DFT results

Within r2SCAN, Ag3GeS4 in Pmn21, orthorhombic (+2% uniaxial deformation along [001]) is found to have a reflectance at 589 nm of 13.36 %, an index of refraction at 589 nm of 2.130, an Im(ñ) at 589 nm of 0.191, an index of refraction at 193 nm of 2.257 and an Im(ñ) at 193 nm of 1.395.
In3Ga4AlSb8 in Pm was studied in PBEsol, where its reflectance at 589 nm equals 45.98 %, its index of refraction at 589 nm equals 4.822, its Im(ñ) at 589 nm equals 1.345, its index of refraction at 193 nm equals 0.829 and its Im(ñ) at 193 nm equals 2.158.
chalcopyrite-type CuPN2 ((001) biaxial strain, ε = +2.4%) was studied in HSE06+BSE, where its reflectance at 589 nm equals 16.98 % and its index of refraction at 589 nm equals 2.401.
Ca3In2O6 in I4/mmm, tetragonal (at a pressure of 12 GPa) was studied in HSE06+BSE, where its reflectance at 589 nm equals 11.90 % and its index of refraction at 589 nm equals 2.054.
Hf6AlGa in P-6m2 was studied in PBEsol, where its reflectance at 589 nm equals 54.02 %, its index of refraction at 589 nm equals 3.249, its index of refraction at 193 nm equals 1.430, its Im(ñ) at 193 nm equals 2.201 and its lowest optical phonon frequency at Γ (imaginary shown as negative) equals 74.71 cm-1.
Within TPSS, MnTe2 (manganese ditelluride) in Cmce, orthorhombic is found to have a reflectance at 589 nm of 51.29 %, an index of refraction at 589 nm of 2.826, an Im(ñ) at 589 nm of 2.927, an index of refraction at 193 nm of 1.653 and an Im(ñ) at 193 nm of 1.468.
Ta3SBr7 in Cm, monoclinic (+1.5% uniaxial deformation along [010]) was studied in OFR2, where its reflectance at 589 nm equals 25.22 %, its index of refraction at 589 nm equals 2.961, its Im(ñ) at 589 nm equals 0.385, its index of refraction at 193 nm equals 2.602 and its Im(ñ) at 193 nm equals 1.429.
Within HSE06+BSE, ZnGa2SnO6 in R3, rhombohedral is found to have a reflectance at 589 nm of 12.58 % and an index of refraction at 589 nm of 2.099.
Within r2SCAN, VZrCN in P4mm (remark: doubtful: two programs disagree under PBEsol) is found to have a reflectance at 589 nm of 42.16 % and an Im(ñ) at 589 nm of 2.237.
Ta2TiWCo8 in P-4m2, tetragonal (at a pressure of 6 GPa) was studied in r2SCAN, where its reflectance at 589 nm equals 59.95 %, its index of refraction at 589 nm equals 3.246, its Im(ñ) at 589 nm equals 3.793, its index of refraction at 193 nm equals 1.302 and its Im(ñ) at 193 nm equals 2.374.
Within PBEsol, antiperovskite Yb3AlC (keeping the Yb3InC lattice) is found to have a reflectance at 589 nm of 44.32 %, an index of refraction at 589 nm of 1.495, an Im(ñ) at 589 nm of 2.125, an index of refraction at 193 nm of 0.685 and an Im(ñ) at 193 nm of 1.307.
Within r2SCAN, Pd3TeSSe4 in P3m1 is found to have a reflectance at 589 nm of 71.01 %, an index of refraction at 589 nm of 2.777, an Im(ñ) at 589 nm of 4.904, an index of refraction at 193 nm of 1.470 and an Im(ñ) at 193 nm of 0.931.
Ba2Sc2Sn2O in I4/mmm, tetragonal was studied in WC, where its reflectance at 589 nm equals 41.69 %, its Im(ñ) at 589 nm equals 2.186, its index of refraction at 193 nm equals 0.954 and its Im(ñ) at 193 nm equals 1.554.
Y2Pt3Pd3 in Pmmm, orthorhombic (keeping the Sc2Pt3Pd3 lattice) was studied in r2SCAN, where its reflectance at 589 nm equals 46.20 %, its index of refraction at 589 nm equals 4.340, its Im(ñ) at 589 nm equals 1.937, its index of refraction at 193 nm equals 1.277 and its Im(ñ) at 193 nm equals 2.319.
Within rev-vdW-DF2, Sn2WMoSe8 in P3m1 (on the lattice of Sn2WMoS8) is found to have a reflectance at 589 nm of 52.97 %, an index of refraction at 589 nm of 4.211, an Im(ñ) at 589 nm of 2.943, an index of refraction at 193 nm of 1.460 and an Im(ñ) at 193 nm of 2.312.
Au3AgIn5 in I-4m2 was studied in r2SCAN, where its reflectance at 589 nm equals 69.30 %, its index of refraction at 589 nm equals 2.148, its Im(ñ) at 589 nm equals 4.251 and its Im(ñ) at 193 nm equals 1.562.